Simulation summary

* tetragonal Ba2ScO4 in #139: derived from VASP (r2SCAN) and from the RPA on formation and cohesion (on r2SCAN's orbitals) excess of the RPA's formation energy over the functional's -0.018 eV per atom
* CdCl2 in R-3m: rev-vdW-DF2 energy of formation -1.24 eV/atom; vs measured: formation enthalpy = -391.5 kJ/mol (C19, 298.15 K)